Within DFT (r2SCAN), Ca5Al2As6 (space group Pbam, No. 55) is found to have an energy above hull of 2 meV/atom, a cohesive energy of 3.87 eV/atom and a density of 3.76 g/cm³.
Li3LaBi2 (space group P-3m1, No. 164) was studied in DFT (r2SCAN), where its field gradient Vzz (La) equals -1.69 ×10²¹ V/m², its field gradient's asymmetry (La) equals 0.00, its quadrupole coupling size (La) equals 8.41 MHz, its highest NQR line (La) equals 1.80 MHz, its field gradient Vzz (Bi) equals 3.28 ×10²¹ V/m² and its field gradient's asymmetry (Bi) equals 0.00.